Computed values

[r2SCAN] rhombohedral Cs2LiAl3F12 (space group R-3m): V_zz(Cs) = 1.16 ×10²¹ V/m², asymmetry parameter of the electric field gradient at Cs = 0.00, magnitude of C_Q(Cs) = 0.096 MHz, highest Cs NQR frequency = 0.021 MHz, V_zz(Li) = -0.012 ×10²¹ V/m², asymmetry parameter of the electric field gradient at Li = 0.00